splitting of the Si–H bond of the silicon-mimicking cluster Si(SiH3)2(OH)-H by a water molecule with NH3 assisting in aqueous media, 1 M etchant, 3 more waters treated explicitly, associative channel / ωB97M-V/SMD//B3LYP-D4 (remark: this method missed its lab check; no saddle was found, so a constrained structure stands in for it) / electronic energy ΔE of the second TS (rupture of the Si–H bond) measured from the separated reactants: 17.9 kJ mol⁻¹
[Hf(C5HF6O2)(OH)3(H2O)] dissolved in water, distorted octahedral, singlet, ligand bound by 2 carbonyl O; ligand, in any protonation state: hexafluoroacetylacetonate / B3LYP-D4/C-PCM with no outer waters / highest harmonic frequency: 3848 cm^-1